{"compound": "osmium ditelluride", "space_group": "Pa-3", "method": "PBE+D3", "E_f [eV atom⁻¹]": -0.1}
{"compound": "Hf2InC MAX phase", "space_group": "P63/mmc", "method": "HSE06, corrected for spin-orbit coupling", "E_f [eV atom⁻¹]": -0.8}
{"compound": "neodymium vanadate", "space_group": "I41/amd", "method": "PBE", "E_f [eV atom⁻¹]": -3.0}
{"compound": "B2 ScAl", "method": "optB86b-vdW", "E_f [eV atom⁻¹]": -0.5}
{"compound": "SrCrO4", "space_group": "P21/c", "method": "SCAN", "E_f [eV atom⁻¹]": -2.6, "measured": "formation enthalpy = -1435 kJ/mol (monoclinic)"}
{"compound": "LaOs2", "space_group": "P63/mmc", "method": "PBE0", "E_f [eV atom⁻¹]": 0.0}
{"compound": "LaPO4", "space_group": "P21/c", "method": "B3LYP", "E_f [eV atom⁻¹]": -3.3, "measured": "formation enthalpy = -1912.5 kJ/mol (monoclinic, 298 K)"}
{"compound": "melilite-type Sr2CdGe2OS6", "method": "PBE", "E_f [eV atom⁻¹]": -1.2}
{"compound": "Sc5Ge3", "space_group": "P63/mcm", "method": "MACE-MPA-0 (a learned potential that was trained on PBE), at its own relaxed structure and not DFT's", "E_f [eV atom⁻¹]": -0.8}
{"compound": "Rb3Ti3O(PO4)3(P2O7)", "space_group": "Pca21", "method": "vdW-DF3-opt2", "E_f [eV atom⁻¹]": -2.7}
{"compound": "ZrGeTe4", "space_group": "Cmc21", "method": "optB88-vdW", "E_f [eV atom⁻¹]": -0.5}
{"compound": "beta-lithium gallate", "method": "PBEsol", "E_f [eV atom⁻¹]": -2.1}